r²SCAN run on AlNiLi in Fdd2 finished: E_f = -0.25 eV atom⁻¹
GGA-PBE run on CsGeIO6 in P312 finished: E_f = -1.02 eV atom⁻¹